Calculated properties

TiRhSi (Pnma, no. 62), r²SCAN meta-GGA geometry, axes labelled c, a, b from longest to shortest / r2SCAN with spin–orbit coupling / specific Sharvin conductance, (001) plane: 0.509 ×10¹⁵ S/m² / specific Sharvin conductance, (100) plane: 0.390 ×10¹⁵ S/m² / specific Sharvin conductance, (010) plane: 0.497 ×10¹⁵ S/m² / specific Sharvin conductance, (110) plane: 0.462 ×10¹⁵ S/m² / specific Sharvin conductance, (101) plane: 0.467 ×10¹⁵ S/m² / specific Sharvin conductance, (011) plane: 0.506 ×10¹⁵ S/m²